PBEsol gives a sheet of TiZr2S6 (-2.4% uniaxial strain in its plane, at right angles to a shortest lattice vector) a transverse strain in the plane of 0.513 %. r2SCAN predicts that an atomically thin sheet of F12 Mn1 Sb2 (+0.75% uniaxial strain in its plane, at right angles to a shortest lattice vector) has a transverse strain in the plane of -0.243 %.